First-principles data

In4AlNSb4 (R3m) / DFT (PBEsol) / density of states within about 0.2 eV of the Fermi level 0.198 states/eV per atom
ZrPdGe2 (No. 129) / LDA (VWN) (remark: doubtful) / density of states within about 0.2 eV of the Fermi level 0.547 states/eV per atom
Ca3Mg (No. 187) / DFT (PBEsol) / density of states within about 0.2 eV of the Fermi level 1.207 states/eV per atom / Drude plasma energy (mean over directions) 3.482 eV / Drude plasma energy (in the basal plane) 3.153 eV / Drude plasma energy (along c) 4.061 eV / resistivity times mean free path, ρλ (mean over directions) 17.11 10⁻¹⁶ Ω m² / resistivity times mean free path, ρλ (in the basal plane) 19.63 10⁻¹⁶ Ω m²
CuAl5 (No. 47), at the lattice parameters of AgAl5 / DFT (PBEsol) / density of states within about 0.2 eV of the Fermi level 0.373 states/eV per atom
FeCd2 (No. 63), at the lattice parameters of FeZn2 / DFT-LDA / density of states within about 0.2 eV of the Fermi level 0.430 states/eV per atom / spin polarisation near the Fermi level -13.97 % / largest spin moment on one atom 2.005 μB
MgRuIrAl (No. 216) / HSE06 hybrid DFT / density of states within about 0.2 eV of the Fermi level 0.577 states/eV per atom / mean Fermi velocity 7.267 10⁵ m/s / shear modulus (Hill average) 101.0 GPa / Young's modulus (Hill average) 257.9 GPa / elastic constant C11 314.9 GPa / elastic constant C12 131.5 GPa
HfNbSi2C4 (P3m1), -2.25% biaxial strain in the (0001) plane, other dimensions held / r2SCAN meta-GGA / density of states within about 0.2 eV of the Fermi level 0.368 states/eV per atom / energy relative to the unstrained cell 18.05 meV/atom / mean in-plane stress, positive in tension -10.63 GPa
Sc3Sb2Se (No. 164) / WC / density of states within about 0.2 eV of the Fermi level 0.381 states/eV per atom
Mo4Si2CN (No. 164), at the lattice parameters of Ti4Si2CN / HSE06 hybrid DFT / density of states within about 0.2 eV of the Fermi level 0.719 states/eV per atom
TaW2Mo (No. 6) / MS-B86bl / density of states within about 0.2 eV of the Fermi level 0.373 states/eV per atom / mean Fermi velocity 7.688 10⁵ m/s
NbNi4Ga (C2/m), -1% biaxial strain in the (010) plane / r2SCAN-L / density of states within about 0.2 eV of the Fermi level 0.635 states/eV per atom
MgZnGa6 (No. 123) / r2SCAN+D3(BJ) / density of states within about 0.2 eV of the Fermi level 0.322 states/eV per atom